{"compound": "TaGeSi", "space_group": "Fdd2", "system": "same cell size and shape as MoGeSi", "method": "r²SCAN+rVV10", "density of states N(E) averaged over approximately E_F ± 0.2 eV [states/eV per atom]": 0.310}
{"compound": "Au3Ge", "space_group": "Pm-3m", "method": "PET-OMAD-S (machine-learned potential)", "second-order elastic constant C11 [GPa]": 106.9, "second-order elastic constant C12 [GPa]": 113.6, "second-order elastic constant C44 [GPa]": -14.05}
{"compound": "InCdAlO4", "space_group": "R3m", "method": "hybrid DFT (HSE06)", "theoretical band-gap energy [eV]": 2.58}
{"compound": "ZnS", "space_group": "P3m1", "system": "+2% biaxial strain in the (10-10) plane, other dimensions held", "method": "PET-MAD-S 1.6 (machine-learned potential)", "softest optical mode frequency at q = 0 (negative if unstable) [1/cm]": 27.26}
{"compound": "Sc3GaN4", "space_group": "Cmmm", "method": "DFT (r2SCAN)", "D_calc [g cm⁻³]": 4.913, "mean nearest-neighbour distance [Å]": 2.198, "lattice parameter along the a axis [Å]": 6.233, "b-axis lattice constant [Å]": 8.994, "unit-cell parameter c [Å]": 3.142, "mean bond length between the Ga site and its 6 nearest neighbours [Å]": 2.207}
{"compound": "YIn3Sc3N7", "space_group": "R3m", "method": "r²SCAN0", "theoretical band-gap energy [eV]": 3.43}
{"compound": "Sn3Al3Sr2BaH3", "space_group": "R3", "method": "MACE-MPA-0 (machine-learned potential)", "bulk modulus [GPa]": 42}
{"compound": "Tl2NaKCl4", "space_group": "P2/m", "method": "DFT (r2SCAN)", "electron band mass [m0]": 0.72}
{"compound": "Li2KSbS4", "space_group": "I-42m", "system": "+4.5% [110]/[001] shear strain", "method": "DFT (r2SCAN)", "theoretical band-gap energy [eV]": 2.54}
{"compound": "ScNaO2", "space_group": "P6_3/mmc", "method": "r²SCAN+rVV10+SOC", "theoretical band-gap energy [eV]": 4.50}
{"compound": "Al3P2As", "space_group": "P3m1", "method": "DFT-PBEsol", "softest optical mode frequency at q = 0 (negative if unstable) [1/cm]": 74.25, "average ε_∞": 8.708, "directionally averaged lattice thermal conductivity κ_L at 300 K [W/(m K)]": 45.62, "in-plane (⊥ c) lattice thermal conductivity at 300 K [W/(m K)]": 51.59, "lattice thermal conductivity κ_L along c at 300 K [W/(m K)]": 33.70, "direction-averaged lattice contribution to the thermal conductivity at 300 K with every element isotopically pure [W/(m K)]": 45.62}
{"compound": "CdCaSrAsSb", "space_group": "Cmc2_1", "method": "SOGGA", "formation energy [eV atom⁻¹]": -0.87}
{"compound": "CsCl-type CoSi", "space_group": "Pm-3m", "system": "+4.5% [001]/[110] shear strain", "method": "hybrid DFT (HSE06)", "density of states N(E) averaged over approximately E_F ± 0.2 eV [states/eV per atom]": 0.110, "spin polarisation in the vicinity of the Fermi level [%]": 38.78, "largest local spin magnetic moment μ_spin [μ_B]": 1.091, "strain-induced change in total energy [meV atom⁻¹]": 5.799, "τ [GPa]": 3.659}
{"compound": "Ag3In2GaO6", "space_group": "C2/m", "method": "DFT (r2SCAN)", "formation energy [eV atom⁻¹]": -1.29}
{"compound": "AsSBr", "space_group": "P21/m", "method": "vdW-DF3-opt1", "electron band mass [m0]": 0.27}
{"compound": "In2CuAsTe2", "space_group": "I-4m2", "method": "PET-OMAD-S (machine-learned potential)", "softest optical mode frequency at q = 0 (negative if unstable) [1/cm]": 41.82, "directionally averaged lattice thermal conductivity κ_L at 300 K [W/(m K)]": 7.656, "in-plane (⊥ c) lattice thermal conductivity at 300 K [W/(m K)]": 8.404, "lattice thermal conductivity κ_L along c at 300 K [W/(m K)]": 6.161, "direction-averaged lattice contribution to the thermal conductivity at 300 K with every element isotopically pure [W/(m K)]": 7.727}